Simulation summary

Formula & Theory & Remark & E$_{ad}$ from the free atom, after surface incorporation or rearrangement [eV] \\
\hline
a single Pt adatom at a B step (with a triangular microfacet) of Cu(111) & r2SCAN+rVV10 & this method missed its lab check on metal adatoms; one such structure, met by chance & -6.368 \\
isolated Mo adatom on a pseudomorphic Co monolayer on Ru(0001) & PBEsol & the same calculation in r2SCAN+rVV10 missed its lab check on metal adatoms; the added element's arrangement is assumed; one such structure, met by chance & -6.318 \\